Calculated properties

substitutional Mo on the Al site at the Σ3 (111)[1-10] symmetric tilt grain boundary of CsCl-type NiAl (substituted for Al where the boundary is most open, one solute atom per 0.57 nm² of grain boundary) was studied in r2SCAN meta-GGA (remark: not checked against measurements), where its solute binding energy relative to a substitutional site in bulk NiAl, negative if bound equals -0.80 eV.

substitutional Al on Ni sites at the NiAl(110)/TaN(0001) interface (WC-type TaN, Ta-terminated) (interface area per antisite atom 1.51 nm², commensurate at 13:20 surface cells, 16.1° twist, TaN strains 1.5% / -0.6%) was studied in DFT (PBEsol) (remark: not checked against measurements; an idealized interface, with no sites tried inside the TaN), where its solute binding energy at the most stable site relative to a substitutional site in bulk NiAl, negative if bound equals -0.96 eV.

Cl substituting for Al at the coincidence interface of NiAl(110) with bcc Ta(110) (substituting on the most open Al site, one solute atom per 0.70 nm², matched at 2:3 surface cells, rotated by 0°, Ta strained by 0.1% and 0.1%) was studied in r2SCAN meta-GGA (remark: not checked against measurements; an idealized interface, with no sites tried inside the Ta), where its solute binding energy relative to a substitutional site in bulk NiAl, negative if bound equals -1.75 eV.

Within rev-vdW-DF2, Ni substituting for Al at the coincidence interface of NiAl(110) with two sheets of graphene (Γ_antisite = 1/(1.04 nm²), surface cells 9:20, twist θ = 30°, graphene strain ε = 0.8% and -1.2%) (remark: not checked against measurements; an idealized interface, with no sites tried inside the graphene) is found to have a solute binding energy at the most stable site relative to a substitutional site in bulk NiAl, negative if bound of 0.08 eV.

substitutional Cl on the Ni site at the NiAl(110)/Ru(0001) coincidence interface (A = 0.93 nm² per solute, coincidence lattice of 8:15 surface meshes, azimuthal rotation 30°, Ru strained by -0.2% and -2.2%) was studied in DFT (PBEsol) (remark: not checked against measurements; an idealized interface, with no sites tried inside the Ru), where its solute binding energy at the most stable site relative to a substitutional site in bulk NiAl, negative if bound equals -1.68 eV.

S-for-Al substitution at the CSL interface of NiAl(110) and 3C-SiC(111) (Si-terminated) (solute replacing the most compressed Al atom, one per 1.16 nm², 10:14 surface-cell coincidence, 10.9° rotation, strain on SiC 1.4% and -0.6%) was studied in r2SCAN meta-GGA (remark: not checked against measurements; an idealized interface, with no sites tried inside the SiC), where its solute binding energy relative to a substitutional site in bulk NiAl, negative if bound equals -0.15 eV.

Within r2SCAN meta-GGA, NiAl(110)/SiO2(0001) coincidence interface (α-quartz, O-terminated), Si on Al site (substituting on the most open Al site, one solute atom per 1.74 nm², matched at 15:8 surface cells, rotated by 30°, SiO2 strained by 2.9% and 0.8%) (remark: not checked against measurements; an idealized interface, with no sites tried inside the SiO2; the partner has distorted) is found to have a solute binding energy relative to a substitutional site in bulk NiAl, negative if bound of -0.45 eV.